Simulation summary

crystal; system; method; remark; height of Si above the clean surface's top atoms [Å]; distance from Si to the nearest Ni [Å]; distance from Si to the nearest Al [Å]; Bader charge of Si [e]
Si absorbed interstitially just beneath the NiAl(110) surface with Al/Ni termination; most stable subsurface site at depths of 2.15 to 4.3 Å, 1.4 Si per nm²; rev-vdW-DF2; metastable, as a structure with a displaced host atom lies over 1 eV lower; -4.31; 2.06; 2.29; -0.62